Within r2SCAN+rVV10, triclinic Cs2Li2Al3Cl13 (P1) is found to have a computed band gap of 5.93 eV.